HfZrTiN3 (space group P-6m2); rev-vdW-DF2; density of states within about 0.4 eV of the Fermi level 0.290 states/eV per atom
ScIn2N3 (space group P-3m1), -1% biaxial strain in the (0001) plane; DFT (PBEsol) (remark: without LO-TO splitting); highest zone-center phonon frequency 597 cm-1
Hg3Zn2S4Te (space group R3m); HISS; volume 25 Å³/atom
WP2 (space group C2/m), +3% biaxial strain in the (100) plane, other dimensions held; r2SCAN meta-GGA; lowest optical phonon at the zone centre (negative if imaginary) 119.1 cm⁻¹
silicon carbide (space group Imm2), +1.6% biaxial strain in the (100) plane, other dimensions held; Tersoff (force field); energy relative to the unstrained cell 10.70 meV/atom; mean in-plane stress, positive in tension 9.128 GPa
Sc4Cu4O4SSe3 (space group P4mm); DFT (PBEsol) (remark: without LO-TO splitting); highest zone-center phonon frequency 636 cm-1
FeNi2Te3 (space group R-3c); r2SCAN meta-GGA; density of states within about 0.4 eV of the Fermi level 0.761 states/eV per atom; spin polarisation near the Fermi level -17.55 %; highest zone-centre vibration of the computed cell 183.2 cm⁻¹; largest spin moment on one atom 2.980 μB; energy of mixing from FeTe and NiTe in the P63/mmc structure 15.79 meV/atom
AgNb3O8 (space group C2/c); HISS; mean electron effective mass 1.45 m_e
LiRbTe (space group F-43m); WC; formation energy -0.9 eV/atom
B1 zirconium carbide, +3% biaxial strain in the (110) plane, other dimensions held; HSE06 hybrid DFT; calculated band gap 0.0 eV
MgPdO3 (space group R-3); PET-OMat-S (machine-learned potential) (remark: without LO-TO splitting); highest zone-center phonon frequency 622 cm-1
lutetium titanate (space group C2/m); TASK (remark: doubtful); hole mass (harmonic mean over directions) 1.428 m_e